{"formula": "β-Si3N4(0001) with 6.0 OH and 6.0 NH per nm², carrying the product of O-H* + MoF6 → O-MoF5* + HF", "case": "reaction MoF5* + H2 → MoHF4* + HF, lateral cell area 1.50 nm², under 10 Pa of gas", "xc": "transition-state theory on optB88-vdW//r2SCAN+rVV10", "remark": "not checked against measurements; the slab has a lower form", "Arrhenius activation energy of the reaction from the adsorbed state (250 °C) [eV]": 1.49, "log10 of the rate constant of the reaction from the adsorbed state in s⁻¹ (250 °C)": -4.5, "log10 of the reverse rate constant in s⁻¹ (250 °C)": 7.1, "Arrhenius activation energy of desorption of the gaseous product (250 °C) [eV]": 0.57, "log10 of the rate constant of desorption of the gaseous product in s⁻¹ (250 °C)": 10.5, "log10 of the reaction probability per collision (250 °C)": -17.3}